Calculated properties

Formula	Space group	System	Functional	Density of states within about 0.2 eV of the Fermi level [states/eV per atom]
TaGeW₂Si₂	Amm2	under 20 GPa	HSEsol	0.420